DFT results

According to r2SCAN+rVV10, a rearranged form of bare C54-TiSi2(001), after adsorbing 3.8 H per nm² (lateral cell area of 1.57 nm²) (remark: from a provisional projection) has an avg. ICOHP of intact Ti–Si/Ti–Ti back bonds, before modification, surface Ti binding 1 added H of -1.97 eV and a mean ICOHP of the unbroken Ti–Si and Ti–Ti backbonds after surface modification (surface Ti bound to 1 of the added H atoms) of -1.85 eV.